(100) Np₂Pt₂In surface [P4/mbm], t_film = 3.8 Å
functional: vdW-DF2
remark: not the ground state
magnetic moment per atom: 1.68 μB per atom

Cr2AlC [R-3m], (11-20) surface, 4.2 Å film
functional: r2SCAN
magnetic moment per atom: 1.24 μB per atom

Sm2Ti2O5S2 [I4/mmm]
functional: r2SCAN
magnetic moment per atom: 0.91 μB per atom

(101̄1) Ti₂Pd₂Sn surface [R3̄m], t_film = 11.1 Å
functional: r2SCAN
magnetic moment per atom: 0.49 μB per atom

SrCaIrGaO₆ [Cm]
functional: rMS-RPBEl
magnetic moment per atom: 0.20 μB per atom

Li3CeSb2 [P-3m1], (10-10) surface, 7.9 Å film
functional: HSE06
magnetic moment per atom: 0.17 μB per atom

Ir3Co2 [R-3m]
functional: LDA
magnetic moment per atom: 0.59 μB per atom

η-Mn3N2 [I4/mmm], (101) surface, 8.2 Å film
functional: r2SCAN
remark: not the ground state
magnetic moment per atom: 2.08 μB per atom

(100) Co₄Pt₃ surface [I4/mmm], t_film = 4.0 Å
functional: PBEsol
magnetic moment per atom: 1.30 μB per atom

(100) K₃NiO₂ surface [P4₂/mnm], t_film = 9.0 Å
functional: r2SCAN+rVV10
magnetic moment per atom: 0.17 μB per atom

Ag₂RuBr₆ [R3̄], 2D slab, 2 monolayers
functional: rVV10
magnetic moment per atom: 0.22 μB per atom

(110) Mg₃Tb surface [Fm3̄m], t_film = 5.1 Å
functional: PBEsol
magnetic moment per atom: 1.48 μB per atom

CrRh₂, slab model of the (010) surface, thickness ≈ 14 Å, indexed as {10-10} in the underlying hexagonal cell, Ni substituted for the outermost Rh
functional: BLYP
remark: doubtful
magnetic moment per atom: 0.19 μB per atom

Pd2Ni [I4/mmm]
functional: r2SCAN
magnetic moment per atom: 0.54 μB per atom

Ni₄Pd₃Al [Fmmm]
functional: HSE06
magnetic moment per atom: 0.41 μB per atom

(101̄0) Fe₂Co₂PtNi surface [P3̄m1], t_film = 7.0 Å
functional: WC
remark: doubtful: the cells may differ in a second way, such as a distortion that only some of them made, so their differences needn't come from the stated change
magnetic moment per atom: 1.62 μB per atom

(112̄0) UCu₂P₂ surface [P3̄m1], t_film = 7.7 Å
functional: PBEsol
remark: doubtful
magnetic moment per atom: 0.40 μB per atom

ordered FeSi₀.₅Ge₀.₅ [P2₁]
functional: N12
magnetic moment per atom: 0.42 μB per atom
observed: FeSi0.5Ge0.5 (alloy, cubic FeSi type, P213): saturation moment per atom = 0.1 μB (polycrystal, 5 K, spontaneous moment, SQUID magnetometry)

SrCuO₂, slab model of the (100) surface, thickness ≈ 9 Å, Co substituted for the outermost Cu
functional: PBEsol
magnetic moment per atom: 0.19 μB per atom

(100) FePd₆Zn₅ surface [C2/m], t_film = 6.5 Å
functional: HISS
magnetic moment per atom: 0.32 μB per atom

(010) Ca₂MnO₄ surface [Pbam], t_film = 13.9 Å
functional: PBEsol
magnetic moment per atom: 0.43 μB per atom

(110) NiMoO₄ surface [Cmcm], t_film = 14.1 Å
functional: optB88-vdW
remark: doubtful: the run may have ended in a false, metastable or unconverged electronic or spin state
magnetic moment per atom: 0.44 μB per atom

(110) MnRhTe surface [F4̄3m], t_film = 10.7 Å
functional: PBEsol
magnetic moment per atom: 1.33 μB per atom

Ca₄FeNi₂C₅ [C2/m]
functional: HSE06
remark: not the ground state; doubtful: the cell isn't fully relaxed
magnetic moment per atom: 0.23 μB per atom